First-principles data

Calculations on Hf7TiO16 (Fm-3m, cubic) with r2SCAN0 yield a ΔHf of -3.70 eV atom⁻¹.
Calculations on η2-CuAl (C2/m) with r2SCANh yield a ΔHf of -0.25 eV atom⁻¹. In experiments on CuAl (C2/m), the formation enthalpy is -39.9 kJ/mol (η2).
With r²SCAN, we obtain for LuPSe (Pnma, orthorhombic) a ΔHf of -1.52 eV atom⁻¹.
Calculations on Ca3Ni2O7 (Cmc2_1, orthorhombic) with r2SCAN+U yield a ΔHf of -2.02 eV atom⁻¹.